Computed values

Calculations on the band of the O-H stretch of hydrogen-bonded OH bonded to Si (the lower in wavenumber of 2 such; one mode per cell) at the reacting site before the step O-H* + (O)2Hf(C5H5)(NMe2)* → (O)3Hf(C5H5)* + HNMe2 (earlier: HfCp(NMe2)3 binds at O-H and loses NMe2 as HNMe2, then the grafted group loses NMe2 as HNMe2 to another O-H) on amorphous SiO2 with 4.1 OH/nm² (1.5 nm² cell) with PBEsol (remark: not checked against measurements; one small patch, and a learned potential made the glass) yield an absolute IR intensity A per cell (E-field perpendicular to the surface) of 0.1 km/mol.